| Crystal | Case | Method | Remark | Quadrupole coupling C_Q of ⁷¹Ga [MHz] |
|---|---|---|---|---|
| amorphous Ga-Zn-O with Ga:Zn = 2:1 | Ga atom (bonded to 4 O; 2.76 Å from the defect) at interstitial H (charge -1; as H on metal; nearest metals Ga at 1.5 Å, Ga at 2.5 Å, Ga at 2.8 Å, Ga at 3.0 Å and Ga at 3.1 Å) | HSE06 on r²SCAN geometries | such values missed their lab check; a learned potential made the glass; usually not the lowest form at this charge | 18.1 |